DFT results

According to rVV10, Hf2Sn3S10 [P-3m1] (+3.6% shear strain between [11-20] and [0001]) (remark: without LO-TO splitting) has a highest Γ-point phonon frequency of 338 cm-1.
At the PBEsol level, Ag$_2$In$_2$SeS$_3$ [Pm] shows an isotropic aggregate V$_P$ of 3.757 km s⁻¹, a S-wave velocity of the polycrystalline material of 1.599 km s⁻¹ and a Debye temperature (elastic) of 184.3 K.
According to N12, PdPtAgAl [I4/mmm] has a calculated electronic band gap of 0.0 eV.
At the HSE06 level, tetragonal perovskite KNbO$_3$ shows a calculated electronic band gap of 3.0 eV.